formula, case, method, remark, log10 k_ads→TS (k in s⁻¹) at 300 °C, log10 k_ads→TS (k in s⁻¹) at 400 °C
non-crystalline SiO2 with 4.1 surface OH per nm², "reaction O-Si(OMe)3* + H2O → O-Si(OH)(OMe)2* + MeOH (co-reactant's ligand exchange; following O-H* + Si(OMe)4 → O-Si(OMe)3* + MeOH; the grafted Si is bonded to one O of the surface), lateral cell area of 1.45 nm²", transition-state theory on rev-vdW-DF2//r²SCAN+rVV10, r2SCAN+rVV10 missed its lab check on barriers; a higher saddle may lie on the way; one patch of a glass that a learned potential made, 3.0, 4.1